Calculated properties

| Crystal | Symmetry | Method | Remark | Bulk modulus [GPa] |
|---|---|---|---|---|
| As1 Se3 Tl1 | P21, No. 4 | DFT (PBEsol) | - | 20 |
| Au4 Ge1 Sb2 Sn1 | Imma, No. 74 | DFT (PBEsol) | - | 94 |
| C1 Hf1 N2 Nb2 | I4mm, No. 107 | PET-OMat-S (machine-learned potential) | - | 268 |
| thallium aluminum gallium selenide Tl2AlGaSe4 | I-42m, No. 121 | DFT (PBEsol) | - | 34 |
| intermetallic Pt7Ni2 | P-31m, No. 162 | EAM (force field) | - | 263 |
| sodium gold cobalt oxide Na2AuCoO4 | Amm2, No. 38 | DFT (PBEsol) | not the ground state | 48 |
| intermetallic Ba2HgIn | Immm, No. 71 | MACE-MPA-0 (machine-learned potential) | - | 26 |
| TiRhSi | Pnma | DFT (PBEsol) | - | 204 |
| intermetallic V5Ru3 | Cmmm, No. 65 | PET-OMat-S (machine-learned potential) | - | 229 |
| Ru5Co3 | P3m1 | DFT (PBEsol) | - | 298 |
| intermetallic Au8Sn | I4/mmm, No. 139 | PET-OMat-S (machine-learned potential) | - | 116 |
| tin zinc telluride SnZnTe2 | P63mc, No. 186 | rVV10 | - | 24 |
| Al5 As1 P3 Sb1 | R3m, No. 160 | MACE-MPA-0 (machine-learned potential) | - | 82 |
| CoCu8 | I4/mmm | MACE-MPA-0 (machine-learned potential) | - | 134 |
| Ca2ZrSnS6 | P21/c | DFT (PBEsol) | - | 68 |
| C2 Se1 Sn1 Zr4 | P-6m2, No. 187 | PET-MAD-S 1.6 (machine-learned potential) | - | 126 |
| intermetallic Zr4NiBi2 | I4/mcm, No. 140 | DFT (PBEsol) | - | 87 |
| intermetallic MnFe8 | I4/mmm, No. 139 | PET-OMat-S (machine-learned potential) | - | 147 |
| intermetallic VCrFe4Pt18 | I4/mmm, No. 139 | DFT (PBEsol) | not the ground state | 262 |
| calcium ruthenium iridium silicide CaRuIrSi2 | I-4m2, No. 119 | PET-OMat-S (machine-learned potential) | - | 128 |
| Be1 S3 Te1 Zn3 | R3m, No. 160 | DFT (PBEsol) | - | 72 |
| intermetallic BaAgPdZn2 | F222, No. 22 | DFT (PBEsol) | - | 61 |
| intermetallic WRuCuNi | Pmmm, No. 47 | DFT (PBEsol) | - | 270 |
| C1 S4 Sc8 | R-3m, No. 166 | hybrid DFT (HSE06) | - | 89 |
| intermetallic Ti5Ru4Pd | P4/mmm, No. 123 | PET-OMat-S (machine-learned potential) | - | 190 |
| As1 Ba2 Pt6 Si1 | R-3m, No. 166 | MACE-MPA-0 (machine-learned potential) | - | 113 |
| Al3 As2 Ga1 Sb2 | Amm2, No. 38 | hybrid DFT (HSE06) | - | 64 |
| titanium germanide Ti3Ge | Cmcm, No. 63 | DFT-LDA | - | 142 |
| intermetallic La2NiGa6 | Fm-3m, No. 225 | SevenNet-0 (machine-learned potential) | - | 83 |
| intermetallic InPd2SnBi | C2/m, No. 12 | DFT (r2SCAN) | - | 86 |
| Bi2 O6 Sb1 Zr6 | Fmmm, No. 69 | MACE-MPA-0 (machine-learned potential) | - | 102 |
| intermetallic CaTi2In4 | I4/mmm, No. 139 | DFT (r2SCAN) | - | 75 |